Formula & Symmetry & System & Method & Density of states within about 0.4 eV of the Fermi energy [states/eV per atom] \\
\hline
Ir1 Pt2 Ti1 & #123 & Au$_\text{Pt}$ center, 1 out of 16 & DFT (r2SCAN) & 0.483 \\
ZrS & P4/nmm & Mg substituting for Zr, 25% Mg & hybrid DFT (HSE06) & 0.196 \\
Ag1 Ga1 Sr2 & #38 & Ba$_\text{Sr}$ center (next to 4 Ag and 3 Ga), 1 out of 12 & DFT (PBEsol) & 0.804 \\
Ge1 Ti1 V1 & #139 & Va$_\text{Ge}^{0}$ center, supercell size: 30 atoms & DFT (PBEsol) & 0.732 \\